tetragonal B6V5 (I4_1/amd, #141)
functional: DFT-r2SCAN
electronic density of states at the Fermi level N(E_F): 0.34 per eV per atom

orthorhombic Ba2C20F3 (Pmmm, #47)
functional: DFT-r2SCAN
electronic density of states at the Fermi level N(E_F): 0.078 per eV per atom

monoclinic CuIrNi4TaTe2 (C2/m, #12)
functional: DFT-r2SCAN
electronic density of states at the Fermi level N(E_F): 0.364 per eV per atom

monoclinic ordered ZrGe0.125Si0.875 (P2_1/m, #11)
functional: DFT-r2SCAN
electronic density of states at the Fermi level N(E_F): 0.20 per eV per atom

rhombohedral HfNSc3 (R-3m, #166)
functional: DFT-r2SCAN
electronic density of states at the Fermi level N(E_F): 0.556 per eV per atom

orthorhombic Ni5PoSeTa (Cmmm, #65)
functional: r²SCAN+rVV10
electronic density of states at the Fermi level N(E_F): 0.47 per eV per atom